revPBE+D3(BJ) gives the point defect Cl_Se (site 2 of 2) in Cd3S2Se in #156 (doped with 25% chlorine) (remark: doubtful) a total spin magnetic moment of the cell of 0.166 μB and a largest on-site spin moment of 0.026 μB. GGA-PBEsol gives the gallium tantalum niobium oxide Ga2TaNbO8 in #122 a ρ of 6.155 g/cm^3, a mean distance to the closest neighbouring atom of 1.964 Å, a cell length a of 5.397 Å, a c of 20.05 Å, a Nb–neighbour distance averaged over the 6 closest atoms of 1.972 Å and a Ta–neighbour distance averaged over the 6 closest atoms of 1.973 Å.